crystal	symmetry	theory	remark	energy of adsorption of NH₂ (GGA-RPBE) [eV]
BeIr	Pm3̄m, cubic	RPBE	−0.63 eV on another face	-0.14